Computed values

formula	case	functional	remark	electron barrier (interface that the polarization points away from) [eV]	electron barrier (interface that the polarization points toward) [eV]	hole barrier (interface that the polarization points away from) [eV]	hole barrier (interface that the polarization points toward) [eV]
shorted metal-ferroelectric-metal structure of Pca2_1 HfO2(001) with Mo(110) as top and bottom electrodes	8 cation planes thick, bcc Mo strained to fit the film, abrupt single-domain model, polarization counted from cubic fluorite, with 1 O added for each outermost cation at its top interface, polarized away from the top interface	r2SCAN+rVV10	the same calculation in HSE06 missed its lab check	2.33	2.31	2.63	2.64